First-principles data

slab model of the antipolar orthorhombic Pbca Hf0.5Zr0.5O2 (010) surface (free-standing, 4 cation layers), indexing cell: 10.0 × 5.2 × 5.1 Å, cation order: alternating Hf/Zr planes, adsorbates: none | r2SCAN+rVV10 (remark: the same calculation in HSE06 missed its lab check; the k-mesh can miss a band edge) | ionisation energy (from the bulk band edge, mean of both faces) 9.02 eV
isolated slab with 3 metal-atom layers built from bulk P21/c HfO2 in the (111) orientation, no adsorbates | r2SCAN+rVV10 (remark: not checked against measurements; the k-mesh can miss a band edge) | ionisation energy (mean of both faces) 7.12 eV | electron affinity (mean of both faces) 2.57 eV | calculated band gap (counting any surface states) 4.55 eV
a free-standing (100) film of 2 cation layers cut from non-polar orthorhombic (Pbcn) ZrO2, indexed on a 5.0 × 5.6 × 5.2 Å cell, bare | r2SCAN+rVV10 (remark: not checked against measurements; the Pbcn crystal isn't quite a minimum; the film left that phase as it relaxed, and what it became depends on the search; the k-mesh can miss a band edge) | ionisation energy (mean of both faces) 6.93 eV | electron affinity (mean of both faces) 2.38 eV | calculated band gap (counting any surface states) 4.55 eV